Simulation summary

crystal & symmetry & theory & result \\
\hline
monoclinic GaZrBr$_{7}$ & #7 & r²SCAN+rVV10 & bulk modulus divided by modulus of rigidity 2.11; speed of longitudinal sound waves 2.04 km s⁻¹; transverse speed of sound 1.10 km s⁻¹; average sound velocity 1.23 km s⁻¹; Debye temperature θ$_{D}$ 111 K; minimum lattice thermal conductivity 0.22 W/(m K) \\
Ca8Cu2In & C2/m & DFT (r2SCAN) & lightness (L*) 84; CIELAB a* -2; CIELAB b* (+ yellow, − blue) 5; CIELAB chroma 6 \\